Within TASK, the (010) surface of BeZnS2 in Pmn21 (14.5 Å film) is found to have an electron affinity of 2.14 eV.
Within r2SCAN, tetragonal Sr2CuO2BrI in #107 is found to have a volume of 22.2 Å³/atom.
tetragonal PtRh3Ni2Al6 in #107 was studied in r2SCAN, where its volume equals 12.9 Å³/atom.
rhombohedral Ag6NbSbSe6Te2 in #160 was studied in r2SCAN, where its calculated band gap equals 0.68 eV.